Calculated properties

amorphous In-Zn oxide (In:Zn = 1:2), Zn atom (bonded to 4 O at 1.90 to 2.06 Å) (the lower in coupling of 2 such), defect-free, quenched sample 5 by LAK on r2SCAN geometries (remark: such values missed their lab check; a learned potential made the glass) → quadrupole coupling C_Q of ⁶⁷Zn 18.7 MHz
non-crystalline In–Ga–Zn oxide with [In]:[Ga]:[Zn] = 2:1:3, Zn atom (bonded to 4 O; 3.72 Å from the defect) (the higher in coupling of 2 such) at an O vacancy (charge +2; the missing O was bonded to 2 In and 2 Zn; nearest metals In at 2.3 Å, In at 2.6 Å, Zn at 2.7 Å, Zn at 3.0 Å and Zn at 3.1 Å) by r2SCAN meta-GGA (remark: such values missed their lab check; a learned potential made the glass) → quadrupole coupling C_Q of ⁶⁷Zn 28.4 MHz, field-gradient asymmetry η 0.11
amorphous ternary oxide containing gallium and zinc in a mole ratio of 1 to 5, Zn atom (bonded to 4 O; 1.87 Å from the defect) at an O vacancy (charge +2; the missing O was bonded to 4 Zn; nearest metals Zn at 1.9 Å, Zn at 2.0 Å, Zn at 2.3 Å, Zn at 2.4 Å and Ga at 2.9 Å) by r2SCAN meta-GGA (remark: such values missed their lab check; a learned potential made the glass) → quadrupole coupling C_Q of ⁶⁷Zn -28.9 MHz, field-gradient asymmetry η 0.59
amorphous ternary oxide containing indium and zinc in a mole ratio of 2 to 1, Zn atom (neighbours O at 1.93, 1.99 and 2.04 Å; H at 1.62 Å; nearest metal Zn at 2.81 Å; 1.62 Å from the defect) at an O vacancy holding one H (charge +1; as H on metal; the missing O was bonded to 2 In and 2 Zn; nearest metals Zn at 1.8 Å, Zn at 2.0 Å, In at 2.1 Å, In at 3.0 Å and In at 3.7 Å) by HSE06 on r2SCAN geometries (remark: such values missed their lab check; a learned potential made the glass; includes a lasting rearrangement of the glass) → quadrupole coupling C_Q of ⁶⁷Zn 35.5 MHz, field-gradient asymmetry η 0.52
amorphous Ga-Zn oxide (Ga:Zn = 1:1), Zn atom (bonded to 4 O; 3.63 Å from the defect) at an O vacancy holding one H (charge -1; as H on metal; the missing O was bonded to 2 Ga and 1 Zn; nearest metals Ga at 1.8 Å, Ga at 1.8 Å, Zn at 2.4 Å, Zn at 3.0 Å and Zn at 3.3 Å) by HSE06 on r2SCAN geometries (remark: such values missed their lab check; a learned potential made the glass; metals trap two of the electrons) → quadrupole coupling C_Q of ⁶⁷Zn 35.6 MHz
amorphous ternary oxide containing indium and zinc in a mole ratio of 1 to 5, Zn atom (bonded to 4 O; 3.83 Å from the defect) at interstitial H (charge +1; as a hydroxyl; nearest metals Zn at 2.3 Å, Zn at 2.4 Å, Zn at 2.5 Å, Zn at 2.6 Å and Zn at 3.1 Å) by LAK on r2SCAN geometries (remark: such values missed their lab check; a learned potential made the glass) → quadrupole coupling C_Q of ⁶⁷Zn 24.8 MHz
amorphous ternary oxide containing indium and zinc in a mole ratio of 1 to 3, Zn atom (bonded to 4 O; 3.69 Å from the defect) at an O vacancy holding one H (charge +1; as H on metal; the missing O was bonded to 1 In and 3 Zn; nearest metals Zn at 1.7 Å, Zn at 2.2 Å, In at 2.2 Å, Zn at 2.5 Å and Zn at 3.2 Å) by r2SCAN meta-GGA (remark: such values missed their lab check; a learned potential made the glass) → quadrupole coupling C_Q of ⁶⁷Zn 17.8 MHz, field-gradient asymmetry η 0.39
amorphous ternary oxide containing gallium and zinc in a mole ratio of 1 to 2, Zn atom (with a share of the trapped electrons; neighbours O at 1.94, 2.11 and 2.26 Å; nearest metal Zn at 2.37 Å; 3.62 Å from the defect) at interstitial H (charge -1; as a hydroxyl; nearest metals Ga at 2.3 Å, Zn at 2.4 Å, Ga at 2.6 Å, Ga at 2.7 Å and Zn at 2.8 Å) by HSE06 on r2SCAN geometries (remark: such values missed their lab check; a learned potential made the glass; it may ionize in a larger cell; metals trap two of the electrons, and in HSE06 such forms are almost never as stable as charge +1) → quadrupole coupling C_Q of ⁶⁷Zn -22.4 MHz, field-gradient asymmetry η 0.64
non-crystalline In–Ga–Zn oxide with [In]:[Ga]:[Zn] = 1:1:4, Zn atom (bonded to 4 O; 3.47 Å from the defect) at an O vacancy holding one H (charge +1; as H on metal; the missing O was bonded to 2 Ga and 2 Zn; nearest metals Ga at 1.8 Å, Ga at 1.9 Å, Zn at 2.5 Å, Zn at 2.7 Å and Zn at 3.3 Å) by HSE06 on r2SCAN geometries (remark: such values missed their lab check; a learned potential made the glass; includes a lasting rearrangement of the glass) → quadrupole coupling C_Q of ⁶⁷Zn -7.0 MHz
non-crystalline In–Ga–Zn oxide with [In]:[Ga]:[Zn] = 5:1:6, Zn atom (bonded to 4 O at 1.94 to 2.17 Å), no defects, quench #7 by LAK on r2SCAN geometries (remark: such values missed their lab check; a learned potential made the glass; the sign means little, as η is near 1) → quadrupole coupling C_Q of ⁶⁷Zn 25.5 MHz